[r2SCAN meta-GGA] Zr28WAl13C14 in P-6, #174 (remark: the magnetic order is undecided): largest atomic moment = 0.12 μB, magnetisation = 0.01 T, size of the spin polarisation at Fermi level = 2 %
[r2SCAN meta-GGA] (111)-oriented Pb2TiOF6 surface in C2/m, #12: ionization energy = 7.01 eV
[r2SCAN meta-GGA] Nb15MnC16 in Im-3m, #229: shear modulus = 188 GPa, Young's modulus = 464 GPa
[r2SCAN meta-GGA] MgScTe2 in R-3m, #166: net moment = 0.00 μB/atom